DFT results

At the PBEsol ΔSCF on r²SCAN+rVV10 geometries level, a surface Zr atom (bonded to 6 O, and to F of the adsorbate; 1.1 Å below the adsorbate-free surface's top heavy atom; one of 3 alike) beside intact adsorbed WF6 on bare, unpassivated (-111) surface of the monoclinic polymorph of ZrO2 (coverage 0.75 × 10¹⁴ cm⁻²) (remark: its lab check passed, but had no case like this; at best metastable, as a reacted form is lower; less sure for a transition metal in a compound) shows a core-level Zr 3d5/2 binding-energy shift (relative to the substrate's own line) of 0.20 eV.